Compound & Space group & Method & Remark & Energy of mixing from Pb3SeTe2 and Pb3STe2 in the P-3m1 structure [meV/atom] \\
\hline
Pb6SeSTe4 & C2/m & optB88-vdW & doubtful: it includes the strain energy of another functional's geometry & 0.893 \\